Formula	Symmetry	System	Method	Remark	Highest-frequency Γ mode without LO–TO splitting [cm^-1]
MnNb4	I4/m, #87	+3% (001) biaxial strain	GGA-PBEsol	without LO-TO splitting	240